First-principles data

Formula, System, Method, Remark, QTAIM charge of the Hf atom [e], "Q_Bader(ligands, total) [e]", Distance the Hf atom is displaced outwards [Å], Minimum Hf-surface bond length [Å], Number of surface atoms still bonded to the Hf atom
HfF4(100) slab, "top Hf atom (originally bonded to 6 F) carrying 3 CH3COO (the surface has 3 F fewer), 1.52 nm² slab cell", r2SCAN+rVV10, -, 2.93, -1.93, 0.07, 2.07, 5
chlorinated monoclinic HfO2(-111) surface at a Cl coverage of 9.2 nm⁻², "top Hf atom (originally bonded to 4 O and 3 Cl) carrying 1 SCH3 (the surface has 1 Cl fewer), 1.31 nm² slab cell", r2SCAN+rVV10, includes the strain of a crowded layer, 2.46, -0.53, 2.49, 2.06, 3
"HfO2(-111) (monoclinic, fluorinated surface, 18.3 F/nm²)", "top Hf atom (originally bonded to already come out onto the surface, 6.3 Å from its site, and has 6 F) carrying 1 hfac (the surface has 1 F fewer), 1.31 nm² supercell with the surface rebuilt", r2SCAN+rVV10, "the surface has many rebuilt forms, and lower ones may exist; the surface is metastable, as it has a lower form", 2.85, -0.61, -0.63, 2.07, 4